DFT results

HSE06 predicts that a regular In–O bond near the a-SiO<sub>2</sub>/a-InGaZnO<sub>4</sub> interface (model 2) (0.2 Å into the amorphous SiO2 from interface 2, total charge 0, reaction: In-O + H2 → In-H + H-O) (remark: one path at one site in one model; may include a change elsewhere in the stack; not checked against measurements) has an IS energy referenced to the separated reactants, neutral site and gas-phase H<sub>2</sub> of 0.04 eV, an energy of the transition state with respect to the neutral site plus free H<sub>2</sub> of 1.27 eV and a ΔE<sub>FS</sub> vs. neutral site + H<sub>2</sub>(g) of 0.98 eV.
RPBE predicts that an O vacancy near the interface of orthorhombic HfO2(100) on amorphous SiO2 (0.7 Å into the orthorhombic HfO2 from interface 1, total charge 0, reaction: among the atoms of the O vacancy + H2, a step that breaks O-Si and forms Hf-O and Hf-H) (remark: one path at one site in one model; the start was held apart, and is no minimum; not checked against measurements) has an IS energy referenced to the separated reactants, neutral site and gas-phase H<sub>2</sub> of 0.16 eV.
RPBE gives regular gallium-oxygen bond near the interface of amorphous Al<sub>2</sub>O<sub>3</sub> on amorphous InGaZnO<sub>4</sub> (2.3 Å into the amorphous InGaZnO4 from interface 1, total charge 0, reaction: among the atoms of Ga-O + H2, a step that breaks Ga-O, In-O, In-O, In-O, Zn-O, Zn-O, Zn-O, O-Al and H-H and forms In-O, In-O, Zn-O, Zn-H, Zn-O, O-H and O-Al) (remark: one path at one site in one model; may include a change elsewhere in the stack; not checked against measurements) an IS energy referenced to the separated reactants, neutral site and gas-phase H<sub>2</sub> of 0.98 eV and a ΔE<sub>FS</sub> vs. neutral site + H<sub>2</sub>(g) of 1.90 eV.
RPBE predicts that V_O near the a-HfO<sub>2</sub>/a-Al<sub>2</sub>O<sub>3</sub> interface (1.9 Å into the amorphous Al2O3 from interface 1, total charge 0, reaction: the O vacancy + H2 → 2 H on its cations) (remark: one path at one site in one model; not checked against measurements) has an IS energy referenced to the separated reactants, neutral site and gas-phase H<sub>2</sub> of 0.32 eV, an energy of the transition state with respect to the neutral site plus free H<sub>2</sub> of 1.14 eV and a ΔE<sub>FS</sub> vs. neutral site + H<sub>2</sub>(g) of -0.72 eV.
HSE06 gives regular aluminum-oxygen bond near the interface of amorphous Al<sub>2</sub>O<sub>3</sub> on amorphous InGa<sub>3</sub>Zn<sub>2</sub>O<sub>8</sub> (0.8 Å into the amorphous Al2O3 from interface 2, total charge 0, reaction: Al-O + H2 → Al-H + H-O) (remark: one path at one site in one model; not checked against measurements) an IS energy referenced to the separated reactants, neutral site and gas-phase H<sub>2</sub> of 1.03 eV, an energy of the transition state with respect to the neutral site plus free H<sub>2</sub> of 1.34 eV and a ΔE<sub>FS</sub> vs. neutral site + H<sub>2</sub>(g) of 1.15 eV.
r2SCAN+rVV10 predicts that V_O near the a-Al<sub>2</sub>O<sub>3</sub>/a-In<sub>3</sub>GaZn<sub>2</sub>O<sub>8</sub> interface (0.4 Å into the amorphous In3GaZn2O8 from interface 1, total charge 0, reaction: the O vacancy + H2 → 2 H on its cations) (remark: one path at one site in one model; not checked against measurements) has an IS energy referenced to the separated reactants, neutral site and gas-phase H<sub>2</sub> of 0.21 eV, an energy of the transition state with respect to the neutral site plus free H<sub>2</sub> of 0.93 eV and a ΔE<sub>FS</sub> vs. neutral site + H<sub>2</sub>(g) of -0.33 eV.
r²SCAN gives an O vacancy near the interface of amorphous Al<sub>2</sub>O<sub>3</sub> on bixbyite In<sub>2</sub>O<sub>3</sub>(001) (2.4 Å into the bixbyite In2O3 from interface 1, total charge 0, reaction: the O vacancy + H2 → 2 H on its cations) (remark: one path at one site in one model; not checked against measurements) an IS energy referenced to the separated reactants, neutral site and gas-phase H<sub>2</sub> of 1.45 eV and an energy of the transition state with respect to the neutral site plus free H<sub>2</sub> of 1.85 eV.
HSE06 gives regular hafnium-oxygen bond near the interface of amorphous HfO<sub>2</sub> on amorphous In<sub>3</sub>GaZn<sub>2</sub>O<sub>8</sub> (0.8 Å into the amorphous HfO2 from interface 1, total charge 0, reaction: Hf-O + H2 → Hf-H + H-O) (remark: one path at one site in one model; not checked against measurements) an IS energy referenced to the separated reactants, neutral site and gas-phase H<sub>2</sub> of 1.08 eV, an energy of the transition state with respect to the neutral site plus free H<sub>2</sub> of 1.60 eV and a ΔE<sub>FS</sub> vs. neutral site + H<sub>2</sub>(g) of 1.12 eV.